Calculated properties

solution-phase equilibrium [Pt(OH)(H$_2$O)$_3$]⁺ ⇄ [Pt(OH)$_2$(H$_2$O)$_2$] + H⁺ (solvent: water) by DLPNO-CCSD(T)/CBS//B3LYP-D4 plus ωB97M-V/SMD solvation with no outer waters and a literature proton hydration energy (remark: the same calculation in ωB97M-V/SMD missed its lab check; the method's mean absolute error on like measurements is 4.4 log units) => acid dissociation constant (pKa) at 25 °C 2.6
the aqueous equilibrium [VO2Cl(OH)]⁻ ⇌ [VO3Cl]²⁻ + H⁺ by PBE0-D3(BJ)/SMD//B3LYP-D4 with 12 explicit outer waters (remark: the same calculation in ωB97M-V/SMD missed its lab check; the method's mean absolute error on like measurements is 2.2 log units) => acid dissociation constant (pKa) at 25 °C 6.3
acid dissociation [Ni(C$_3$H$_2$O$_4$)(H$_2$O)$_4$] ⇌ [Ni(C$_3$H$_2$O$_4$)(OH)(H$_2$O)$_3$]⁻ + H⁺ in water, ligand, in any protonation state: malonate by ωB97M-V/C-PCM//B3LYP-D4 with no outer waters and a literature proton hydration energy (remark: the same calculation in ωB97M-V/SMD missed its lab check) => acid dissociation constant (pKa) at 25 °C 12.9
solution-phase equilibrium [Ga(C$_2$H$_6$O$_7$P$_2$)(H$_2$O)$_4$]⁺ ⇄ [Ga(C$_2$H$_6$O$_7$P$_2$)(OH)(H$_2$O)$_3$] + H⁺ (solvent: water), ligand, in any protonation state: 1-hydroxyethane-1,1-diphosphonate by ωB97M-V/C-PCM//B3LYP-D4 with no outer waters and a literature proton hydration energy (remark: the same calculation in ωB97M-V/SMD missed its lab check) => acid dissociation constant (pKa) at 25 °C -0.5
aqueous equilibrium [Fe(C2H9N2)(OH)(H2O)4]³⁺ ⇌ [Fe(C2H8N2)(OH)(H2O)3]²⁺ + H2O + H⁺, ligand, in any protonation state: ethylenediamine by r²SCAN-D4/SMD//B3LYP-D4 with no outer waters and a literature proton hydration energy (remark: the same calculation in ωB97M-V/SMD missed its lab check; the method's mean absolute error on like measurements is 4.0 log units) => acid dissociation constant (pKa) at 25 °C -1.4
the aqueous equilibrium [Ce(C2H4NO2)(H2O)7]²⁺ ⇌ [Ce(C2H4NO2)(OH)(H2O)5]⁺ + H2O + H⁺, ligand, in any protonation state: glycinate by PBE0-D3(BJ)/SMD//B3LYP-D4 with 12 explicit outer waters (remark: the same calculation in ωB97M-V/SMD missed its lab check; the method's mean absolute error on like measurements is 2.2 log units) => acid dissociation constant (pKa) at 25 °C 9.5
dissociation of [TaO(OH)$_4$(H$_2$O)]⁻ into [TaO(OH)$_5$]²⁻ and H⁺ in water by ωB97M-V/SMD//B3LYP-D4 with no outer waters and a literature proton hydration energy (remark: this method missed its lab check; the method's mean absolute error on like measurements is 4.1 log units) => acid dissociation constant (pKa) at 25 °C 13.2, ΔG°_rxn(25 °C) 75.3 kJ/mol
solution-phase equilibrium [Zn(C$_2$HO$_4$)(H$_2$O)$_4$]⁺ ⇄ [Zn(C$_2$O$_4$)(H$_2$O)$_4$] + H⁺ (solvent: water), ligand, in any protonation state: oxalate by ωB97M-V/SMD//B3LYP-D4 with no outer waters and a literature proton hydration energy (remark: this method missed its lab check; the method's mean absolute error on like measurements is 4.1 log units) => acid dissociation constant (pKa) at 25 °C -1.5, ΔG°_rxn(25 °C) -8.7 kJ/mol